DFT results

## AlSiP (space group No. 160)
DFT-r2SCAN results
lattice contribution to the thermal conductivity at 300 K, maximized over direction (Boltzmann equation, r2SCAN functional): 89.92 W/(m K)

## beta-PbO2 (space group No. 136)
DFT-r2SCAN results
remark: without scattering by electrons
lattice contribution to the thermal conductivity along a at 300 K (Boltzmann transport, r2SCAN functional): 11.78 W/(m K)
phonon thermal conductivity along b at 300 K from r²SCAN Boltzmann transport calculations: 11.78 W/(m K)
c-axis phonon thermal conductivity κph at T = 300 K (Boltzmann transport equation, r²SCAN meta-GGA): 14.65 W/(m K)
direction-averaged phonon thermal conductivity of the isotopically pure crystal at 300 K from the Boltzmann transport equation with r2SCAN: 12.76 W/(m K)
lattice contribution to the thermal conductivity at 300 K, maximized over direction (Boltzmann equation, r2SCAN functional): 14.65 W/(m K)

## BaLa2PdO5 (space group No. 127)
DFT-r2SCAN results
atomic volume: 15.7 Å3/atom

## BaO3 (space group No. 41)
r2SCAN+rVV10 results
modulus of elasticity in shear: 19 GPa
modulus of elasticity in tension: 52 GPa

## Ti2NiSi2 (space group No. 12)
DFT-r2SCAN results
E_form: -0.81 eV/atom

## Ge3P4 (space group No. 121)
DFT-r2SCAN results
atomic volume: 20.6 Å3/atom

## Ag2GaBO4 (space group I-4)
DFT-HSE06 results
E_form: -1.38 eV/atom

## MgCd2ZnO4 (space group No. 74)
DFT-r2SCAN results
magnetic moment: 0.00 μB/atom